First-principles data

compound & space group & system & method & result \\
\hline
AgPS3 & C2/m & - & DFT-PBE & minimum distance between any two atoms 2.017 angstrom \\
indium(III) nitride & - & C replacing N (CN), 25% C-doped & r2SCAN+rVV10 & calculated highest occupied to lowest unoccupied eigenvalue gap 0.000 eV \\